DFT results

compound & space group & method & computed bandgap energy [eV] \\
\hline
Mg2Zn2SiGeO8 & Cm & HSE06@PBE & 4.75 \\